DFT results

r2SCAN meta-GGA predicts that Re₃WZr₂ [No. 194] has a bulk modulus of 254 GPa.